Simulation summary

## fcc Cu Σ17(410)[001] STGB with a solute Ag atom, most open Cu substitutional site, solute coverage 1/0.79 nm⁻²
DFT-r2SCAN results
remark: this method missed its lab check
segregation energy relative to a substitutional site in bulk Cu (negative = favorable segregation): -0.87 eV